Simulation summary

cubic CaTe(100) with a fcc Cu(100) overlayer by r2SCAN+rVV10 => shortest nearest-neighbor distance across the interface 2.65 Å, interfacial dipole energy 1.38 eV
cubic ZnAl2O4(110) with a TaN(10-11) (P-6m2) overlayer, coincidence cell 2 by r2SCAN+rVV10 => shortest nearest-neighbor distance across the interface 1.96 Å, interfacial dipole energy -0.168 eV
Im-3m Na(110) on F-43m ScPdSb(110) by r2SCAN+rVV10 => shortest nearest-neighbor distance across the interface 2.86 Å, interfacial dipole energy -1.16 eV
orthorhombic Si2N2O(110) with a tetragonal MnPd(101) overlayer by r2SCAN+rVV10 => shortest nearest-neighbor distance across the interface 2.04 Å, interfacial dipole energy -0.380 eV
cubic BeSe(111)A with a hexagonal C(0001) overlayer, coincidence cell 2 by r2SCAN+rVV10 => shortest nearest-neighbor distance across the interface 3.47 Å, interfacial dipole energy -0.271 eV
SiO2(001) (I-42d) with a hexagonal HfB2(11-20) overlayer, coincidence cell 3 by r2SCAN+rVV10 => shortest nearest-neighbor distance across the interface 1.40 Å
monoclinic Ba3As14(010) with a cubic HfC(100) overlayer, coincidence cell 2 by r2SCAN+rVV10 => shortest nearest-neighbor distance across the interface 1.92 Å, interfacial dipole energy -0.359 eV
orthorhombic CaCl2(010) with a fluorite-type NiSi2(111) overlayer by r2SCAN+rVV10 => shortest nearest-neighbor distance across the interface 2.17 Å, interfacial dipole energy -0.388 eV
cubic ZnFe2O4(110) with a tetragonal ZrH2(112) overlayer by r2SCAN+rVV10 => shortest nearest-neighbor distance across the interface 1.82 Å, interfacial dipole energy -1.94 eV
palmierite-type Ba3P2O8(0001) with a fcc Ag(111) overlayer by r2SCAN+rVV10 => shortest nearest-neighbor distance across the interface 3.17 Å, interfacial dipole energy 1.76 eV
tetragonal BaMoO4(001) with a rhombohedral Ni3S2(10-11) overlayer by r2SCAN+rVV10 => shortest nearest-neighbor distance across the interface 2.03 Å, interfacial dipole energy 0.744 eV
C2/c Cu6Sn5(100) on F-43m CdS(110) by r2SCAN+rVV10 => shortest nearest-neighbor distance across the interface 2.27 Å, interfacial dipole energy -0.156 eV